Simulation summary

[r²SCAN+D3(BJ)-ATM] CrB-type NbB [Cmcm], (100) surface, 4.9 Å film: work function = 3.90 eV [lab value: NbB (Cmcm): work function 3.61 eV (298 K)]
[HSE] FePt₂ (101̄0) surface [P6̄2m], 12.7 Å film: work function = 4.92 eV
[HISS] FeSb₂O₆, (100) surface slab, about 9 Å thick, with Se for the outermost O (remark: doubtful: this k-mesh is coarse for a metal): work function = 6.16 eV
[MGGAC] CaPb (110) surface [P4/mmm], 12.6 Å film: work function = 3.25 eV
[rev-vdW-DF2] NbRu₃ (0001) surface [P6₃/mmc], 8.7 Å film: work function = 4.86 eV
[BEEF-vdW] YAuBi₂, (101) surface slab, about 8 Å thick ({112} on the underlying tetragonal axes), with P for the outermost Bi: work function = 4.34 eV
[LDA] SrPtIn [P213], (001) surface, 14.0 Å film: work function = 3.86 eV
[r²SCAN] Sc₃Ir₂Cu (110) surface [P4/mmm], 6.7 Å film: work function = 3.92 eV
[AM05] PtIn₂ (101) surface [I4/mcm], 6.4 Å film: work function = 4.10 eV
[HSE] TiAuAl, (112̄0) surface slab, about 9 Å thick, with In for the outermost Al: work function = 4.58 eV
[HSE] RhCu3Al6 [P3m1], (11-20) surface, 8.3 Å film: work function = 4.66 eV
[HSE] Y2Pt6Si [C2/m], (100) surface, 9.3 Å film: work function = 4.08 eV